Q: What does PET-OMAD-S (machine-learned potential) give for Ti3N4 (space group R-3m, No. 166)?
A: The ΔHf is -1.45 eV per atom.

Q: What does r2SCAN+rVV10 give for Cd2OSe (space group Fdd2, No. 43) (remark: doubtful: it includes the strain energy of another functional's geometry)?
A: The ΔHf is -0.92 eV per atom.

Q: What does r2SCAN+SOC give for MoWSn2Se8 (space group P3m1, No. 156) (remark: doubtful: it includes the strain energy of another functional's geometry)?
A: The ΔHf is -0.29 eV per atom.

Q: What does PBEsol give for AlReSi (space group I4mm, No. 107)?
A: The ΔHf is -0.51 eV per atom.

Task: estimate the HSE06 result for SnZrS3Se (space group P3m1, No. 156) (remark: doubtful: it includes the strain energy of another functional's geometry).
Answer: ΔHf -1.07 eV per atom

Q: What does PET-OMat-S (machine-learned potential) give for InCu2AgS4 (space group I-42m, No. 121)?
A: The ΔHf is -0.29 eV per atom.

Q: What does r2SCAN give for SnY3As4 (space group Pm-3m, No. 221)?
A: The ΔHf is -1.32 eV per atom.

Q: What does PBEsol give for HfSiC2 (space group P63mc, No. 186)?
A: The ΔHf is -0.06 eV per atom.

Task: estimate the PBEsol result for Zr2La3N4 (space group P-3m1, No. 164).
Answer: ΔHf -1.47 eV per atom

Q: What does MS1 give for Cd4BrCl7 (space group Pm) (remark: doubtful: it includes the strain energy of another functional's geometry)?
A: The ΔHf is -1.09 eV per atom.

Task: estimate the LDA result for InRu2Ta (space group Fm-3m, No. 225).
Answer: ΔHf -0.31 eV per atom

Task: estimate the r2SCAN+D3(BJ) result for PdZrBa2O6 (space group Fm-3m, No. 225).
Answer: ΔHf -2.68 eV per atom